Computed values

strontium palladium hydride (SrPdH6) (R-3m, #166) | rSCAN (remark: doubtful: the cell isn't fully relaxed) | calculated E_gap 0.00 eV
ordered Sn0.5Si0.5O2 (Cmmm, #65), +2% strain along [001], no Poisson relaxation | RS-DDH | calculated E_gap 4.46 eV
CaCu2SiS4 (I-42m, #121), -0.8% axial strain in the [100] direction | DFT-r2SCAN | calculated E_gap 2.13 eV
In4Al3P6Sb (Cm) | evGW@r²SCAN | calculated E_gap 2.00 eV
Ba-Sr-Cu-Ag compound BaSrCuAg (F-43m, #216) | DFT-HSE06 | calculated E_gap 0.00 eV
indium scandium oxide (In3ScO6) (R-3, #148), in the unit cell of Y3ScO6 | GW (G₀W₀@HSE06) | calculated E_gap 3.11 eV
Ba-Pd-Al compound BaPd2Al3 (P6/mmm, #191) | DFT-HSE06 | calculated E_gap 0.00 eV
SnB2O3H2 (P31m, #157) | RS-DDH+SOC | calculated E_gap 4.16 eV
Ru-Ga compound RuGa2 (Fddd, #70) | HSE03 | calculated E_gap 0.44 eV [lab value: optical gap 0.85 eV (300 K, direct)]
Sb3Se2 (R-3m, #166), -3.6% (0001) biaxial strain | DFT-HSE06 | calculated E_gap 0.00 eV
ordered Ga0.75Al0.25P0.25As0.75 (P3m1, #156), +1% (0001) biaxial strain | PBE0 | calculated E_gap 2.17 eV
silver titanium sulfide (Ag2TiS3) (Cc, #9) | r²SCAN0 | calculated E_gap 2.95 eV
tin silicide (SnSi2) (I-4m2, #119), under an applied pressure of 6 GPa | HSE12 | calculated E_gap 0.88 eV
BaSrHgAs2 (Cmc21), on the lattice of BaSrHgP2 | DFT-HSE06 | calculated E_gap 0.79 eV
titanium palladium silicide (TiPdSi) (P63mc, #186) | DFT-PBEsol | calculated E_gap 0.00 eV
Ti4GePN2 (P-6m2, #187) | DFT-HSE06 | calculated E_gap 0.00 eV
cesium gold bromide (Cs3Au2Br) (P4/mmm, #123) | DD-RSH-CAM | calculated E_gap 2.58 eV
Zr4CN3 (Amm2) | DFT-PBEsol | calculated E_gap 0.00 eV
LiIrIn2 (Fm-3m) | DFT-PBEsol | calculated E_gap 0.00 eV
B4Se4ClF3 (Amm2) | RS-DDH | calculated E_gap 4.08 eV
BeCd3Se2Te2 (Fmm2, #42) | DFT-HSE06 | calculated E_gap 1.72 eV
sodium strontium sulfide (Na2SrS2) (P-3m1, #164), in the unit cell of Na2BaS2 | MS2 | calculated E_gap 3.12 eV
MoSeTe (P3m1, #156) | rVV10+SOC | calculated E_gap 0.00 eV
lutetium indium vanadium oxide (LuInV2O8) (I-4m2, #119) | MS0 | calculated E_gap 3.04 eV